Simulation summary

According to ωB97X-D3(BJ), gaseous TaCl4(hfac)⁻ (doublet, anion of: tetrachloro(hexafluoroacetylacetonato)tantalum) has a distance from the Ta centre to the nearest ligand Cl atom of 2.347 Å, a max. central atom-ligand distance d(Ta-Cl) of 2.374 Å, a Ta–O interatomic distance (central atom to ligand) of 1.970 Å, a Cl-Ta-Cl bond angle (min.) of 91 deg, a largest Cl–Ta–Cl bond angle of 177 deg and a θ_min(Cl–Ta–O) of 89 deg.